DFT results

| crystal | space group | system | theory | remark | result |
|---|---|---|---|---|---|
| 4H-silicon carbide | - | O in an interstitial position paired with Be replacing Si, 4H polytype, charge 0, on the Si site with 4 C at 1.89 to 1.90 Å, atom: Be with 1 O at 1.50 Å and 2 C at 1.71 Å, part of the defect | r²SCAN ΔSCF | such values missed their lab check, which had only other elements | core-level Be 1s binding-energy shift (relative to Be on Si's site at charge -2) 1.64 eV |
| wurtzite beryllium oxide | P63mc | F replacing O paired with F replacing O, charge -2, atom: Be with 2 O at 1.74 to 1.83 Å, 2 Be at 2.05 to 2.20 Å and 1 F at 2.12 Å, 1.2 Å from the defect | r²SCAN ΔSCF | such values missed their lab check, which had only other elements | core-level Be 1s binding-energy shift (relative to the perfect crystal) -2.86 eV |